DFT results

| Compound | Symmetry | Functional | Result |
|---|---|---|---|
| Sc6AsS5 | C2/m | r²SCAN | density 3.85 g/cm³; energy above competing phases 12 meV/atom; cohesive energy 5.51 eV/atom; states at Fermi level 0.50 per eV per atom |
| Ba₂O₂Pt | I4/mmm, #139 | r²SCAN | density 8.20 g/cm³; energy above competing phases 29 meV/atom; cohesive energy 5.27 eV/atom |